{"compound": "ZrSnPt2Se8", "space_group": "C2/m", "method": "OFR2", "electron effective mass [m_e]": 1.34}
{"compound": "AuInSe2", "space_group": "R-3m", "method": "rev-vdW-DF2", "formation energy [eV/atom]": -0.23}